First-principles data

FeMg2O6Ta in R3, Ta_Fe^{0}, 40-atom cell; TASK (remark: not the ground state); total spin moment per cell 13 μB; highest spin magnetic moment among all atomic sites 3.916 μB
H6NO4P in I-42d, C_N, 1 in 4; PBEsol+D3(BJ); total spin moment per cell 1 μB; highest spin magnetic moment among all atomic sites 0.232 μB
silver gallium selenide in P-4m2, Ag_Se^{0}, 32-atom cell; hybrid DFT (HSE06) (remark: doubtful); total spin moment per cell 0.500 μB; highest spin magnetic moment among all atomic sites 0.069 μB
LaO6RuSb in P312, Bi_Ru, 1 in 6; vdW-DF2; total spin moment per cell 11 μB; highest spin magnetic moment among all atomic sites 1.621 μB